[r²SCAN] Cu_Al substitution at the CSL Σ5 (310)[001] symmetric tilt boundary in θ CuAl2, aluminum site, 2.3 Å from the GB plane, single antisite in a boundary cell of 0.91 nm² (remark: not checked against measurements): solute binding energy relative to a substitutional site in bulk CuAl2, negative if bound = -0.19 eV